Computed values

* H-covered Si(001)-2×1, reaction Si3H8(g) + H* → SiH3* + Si2H6(g) (exchange with a surface group; the molecule's Si atom gives one of its own H atoms to the leaving group, and takes the surface's) at a surface Si atom, lateral cell area of 2.36 nm²: transition-state theory on rev-vdW-DF2//r2SCAN+rVV10 (remark: not checked against measurements) log10 r (r in s⁻¹ per free site), from the gas phase at 1 Torr and 400 °C -9.1, log10 r (r in s⁻¹ per free site), from the gas phase at 1 Torr and 600 °C -6.7, log10 r (r in s⁻¹ per free site), from the gas phase at 1 Torr and 800 °C -5.2, log10 r (r in s⁻¹ per free site), from the gas phase at 1 Torr and 1000 °C -4.1, log10 k (s⁻¹) for barrier crossing from the adsorbed state, 400 °C -0.2, log10 k (s⁻¹) for barrier crossing from the adsorbed state, 600 °C 2.8
* α-cristobalite SiO2(101) with 4.9 single silanols per nm², reaction O-Si(nPr)Cl2* + H2O → O-SiCl2(OH)* + C3H8 (co-reactant's ligand exchange; following O-H* + Si(nPr)Cl3 → O-Si(nPr)Cl2* + HCl; the grafted Si is bonded to one O of the surface), 1.63 nm² cell: transition-state theory on RPBE//r2SCAN+rVV10 (remark: r2SCAN+rVV10 missed its lab check on barriers; a higher saddle may lie on the way) log10 r (r in s⁻¹ per free site), from the gas phase at 1 Torr and 100 °C -26.2, log10 r (r in s⁻¹ per free site), from the gas phase at 1 Torr and 200 °C -20.4, log10 r (r in s⁻¹ per free site), from the gas phase at 1 Torr and 300 °C -16.7, log10 r (r in s⁻¹ per free site), from the gas phase at 1 Torr and 400 °C -14.0, log10 k (s⁻¹) for barrier crossing from the adsorbed state, 100 °C -20.8, log10 k (s⁻¹) for barrier crossing from the adsorbed state, 200 °C -14.0